{"formula": "the reaction CH2CHC* → CHCHC* + H* on Rh(211)", "xc": "optB88-vdW//rev-vdW-DF2", "remark": "the same calculation in rev-vdW-DF2 missed its lab check", "activation energy from the adsorbed reactant [eV]": 0.38}
{"formula": "Cu + Cu system (two neutral atoms in free space)", "case": "lowest electronic state found, relative to the separate atoms", "xc": "scalar-relativistic ωB97M-V", "remark": "not checked against measurements", "two-body interaction energy at 0.6 Å separation [eV]": 687.7, "two-body interaction energy at 0.7 Å separation [eV]": 408.1, "two-body interaction energy at 0.8 Å separation [eV]": 245.0, "two-body interaction energy at 0.9 Å separation [eV]": 146.4, "two-body interaction energy at 1 Å separation [eV]": 88.92, "two-body interaction energy at 1.1 Å separation [eV]": 54.81}
{"formula": "NH2 on ethylbenzene-modified Mo(110) (1.1 ethylbenzene molecules nm⁻²)", "case": "1.75 nm² cell, PhEt: ethylbenzene", "xc": "rev-vdW-DF2", "d(N_ads–Mo_surf), shortest [Å]": 2.17, "internal N-H bond length of the adsorbate [Å]": 1.02}
{"formula": "Re_Ta substitutional defect in amorphous Ta36Si14N50", "case": "mean over sites", "xc": "RPBE on r2SCAN geometries", "remark": "not checked against measurements; a learned potential made the glass; only 1 site gave a value", "E_sub with μ_Re and μ_Ta set to the bulk elements [eV]": 1.13}
{"formula": "a-Al2O3 with a surface OH coverage of 7.2 per nm²", "case": "reaction OH* + PhPO3H2 → C6H6O3P* + H2O (PhPO3H2 = phenylphosphonic acid), 1.11 nm² cell, gas at 10 Pa", "xc": "transition-state theory on optB88-vdW//r2SCAN+rVV10", "remark": "r2SCAN+rVV10 missed its lab check on sticking probabilities; includes a surface proton's move; one patch of a glass that a learned potential made; the slab has a lower form; with estimated vibrations", "Arrhenius activation energy for reaction from the adsorbed state (250 °C) [eV]": 0.55, "log10 of the forward rate constant from the adsorbed state (s⁻¹) at 250 °C": 8.9}
{"formula": "monoclinic As2Se3", "sg": "P2_1/c, no. 14", "case": "substitutional H impurity at the Se site, on the 4e site with 2 As neighbours at a mean 2.41 Å", "xc": "r2SCAN+rVV10 with HSE06 band edges", "remark": "a charge may not be stable; this method missed its lab check on levels", "ZPL for capture of a valence-band hole (initial charge state -1) [eV]": 1.06, "relaxation energy for hole capture in charge state -1 [eV]": 0.50, "average vibrational quantum for hole capture by a center of charge -1 [meV]": 10, "lower bound on the HR factor for hole capture at charge -1": 48.6, "classical energy barrier for hole capture by multiphonon emission at charge -1 [eV]": 0.16, "emission FWHM at 300 K for hole capture in charge state -1 [eV]": 0.38}
{"formula": "amorphous InGaZnO4 (cooled at 270 K/ps)", "case": "Zn atom (with a share of the trapped electrons; neighbours O at 1.93, 1.95 and 2.01 Å; nearest metal Zn at 2.62 Å; 4.1 Å from the defect) at interstitial H (charge -1; as a hydroxyl; nearest metals Zn at 2.5 Å, Ga at 2.6 Å, Zn at 2.6 Å, Ga at 2.8 Å and In at 2.8 Å)", "xc": "r2SCAN ΔSCF", "remark": "not checked against measurements; a learned potential made the glass; it may ionize in a larger cell; metals trap two of the electrons, and in HSE06 such forms are almost never as stable as charge +1; without the cell's charged background, about 0.2 eV higher per unit of positive charge", "Zn 2p XPS binding energy shift vs. the mean over Zn atoms in the defect-free film [eV]": -0.38}
{"formula": "amorphous SiO2 sandwiched between TiN(001) electrodes with 1.7 additional O atoms/nm²", "case": "Si atom (bonded to 3 O at 1.62 to 1.72 Å and 1 Si at 2.36 Å; 1.3 Å from the defect's centre; 3.5 Å into the amorphous SiO2 from the electrode's outer plane) at an O vacancy (3.8 Å into the amorphous SiO2 from the electrode's outer plane) in a stack", "xc": "LAK ΔSCF on r2SCAN geometries", "remark": "atoms' shifts narrowly missed their lab check; one small model of the interface; the frozen core made Si's shifts 12% too large in test molecules", "ΔE_B(Si 2p) relative to the same atom in the defect-free system [eV]": -0.86}
{"formula": "diamond cubic Si", "case": "C–Au complex (C_Si–Au_Si), charge -1, spin 1, about C3v symmetry, nucleus: Si with 4 Si at 2.35 to 2.38 Å, 5.51 Å from the atom with the most spin, mean of 3 alike", "xc": "r2SCAN on HSE06 geometries", "remark": "the isotropic part lacks core polarization", "A_iso(²⁹Si) [MHz]": -5.49, "²⁹Si dipolar hyperfine coupling T (A∥ = a_iso + 2T) [MHz]": -0.52}
{"formula": "acidic hydrolysis of SiF3-OSi(NH2)3 (a SiON cluster model) at the Si-O bond by H3O⁺ in aqueous solution", "case": "3 further explicit waters, etchant at 1 mol/L, associative path", "xc": "LC-ωPBE-D3(BJ)/SMD//B3LYP-D4", "remark": "this method missed its lab check", "Gibbs free energy barrier at 25 °C (largest rise from the reactants or any preceding minimum) [kJ mol⁻¹]": 35.2, "log10 k (Eyring, per bond, k in s⁻¹, 25 °C, 1 M etchant)": 6.6}
{"formula": "gas-phase reaction GaCp3 + H2O → GaCp2(OH) + CpH", "xc": "ωB97M(2)//PBE0-D3(BJ)", "remark": "not checked against measurements", "298 K reaction enthalpy [kJ mol⁻¹]": -10.5}
{"formula": "Cu2O(100) with a bridging OH density of 5.6 nm⁻², as a model of the native oxide on Cu", "case": "reaction HfCl4 → HfCl3* + Cl* at a full inhibitor layer of butanethiol (bound by BuSH + OH* → C4H9S* + H2O; 5.6 per nm²), less one molecule per cell,, 1.43 nm² cell, gas at 10 Pa", "xc": "transition-state theory on rev-vdW-DF2//r2SCAN+rVV10", "remark": "not checked against measurements; from a constrained structure, not a true saddle; the top may be a constrained point on the way into the layer; with estimated vibrations", "log10 of the forward rate constant from the adsorbed state (s⁻¹) at 250 °C": 2.4}
{"formula": "an isolated pair of neutral K and Ge atoms", "case": "lowest electronic state found, spin-unrestricted", "xc": "scalar-relativistic r2SCAN", "net number of unpaired spins at a separation of 1.1 Å": 1, "net number of unpaired spins at a separation of 1.2 Å": 1, "net number of unpaired spins at a separation of 1.3 Å": 1, "net number of unpaired spins at a separation of 1.4 Å": 1, "net number of unpaired spins at a separation of 1.5 Å": 1, "net number of unpaired spins at a separation of 1.6 Å": 1}
{"formula": "diamond-cubic Ge", "case": "substitutional Ir atom, net spin 0 μB at charge +1 and 1 μB at charge 0", "xc": "r²SCAN", "remark": "this method missed its lab check", "E(+/0) - E_VBM [eV]": 0.14, "E_CBM - E(+/0) [eV]": 0.31}
{"formula": "monoclinic ZrO2", "sg": "P2_1/c, no. 14", "case": "substitutional La impurity at the Zr site", "xc": "r2SCAN with HSE06 band edges + a polaron self-interaction correction", "remark": "less sure for a partly filled d or f shell; a charge may not be stable; the host's gap may be too narrow; this method missed its lab check", "E(+/0) - E_VBM [eV]": 0.76, "E_CBM - E(+/0) [eV]": 4.45, "E(0/-) - E_VBM [eV]": 0.95, "E_CBM - E(0/-) [eV]": 4.26}
{"formula": "YRh2Ge2", "sg": "I4/mmm", "case": "r2SCAN structure", "xc": "r2SCAN + Boltzmann transport with a constant mean free path", "remark": "this method missed its lab check", "Hall carrier density at 295 K from the absolute value of the average Hall coefficient [×10²² cm⁻³]": 2.49, "Hall mobility at 295 K divided by the mean free path in nm [cm2/V·s]": 1.54}